RPBE run on interstitial O at the coincidence interface of Pnma NiSi(010) with Ta-terminated WC-type TaN(0001), Γ = 1/1.42 atoms/nm², 5:19 interface supercell, twisted by 7.4°, TaN lattice strained 3.5% and -3% (remark: not checked against measurements; an idealized interface, with no sites tried inside the TaN) finished: segregation energy from its most stable form, which pushes one Ni off its site into an interstice, in bulk NiSi (negative if bound) (most stable site) = -2.90 eV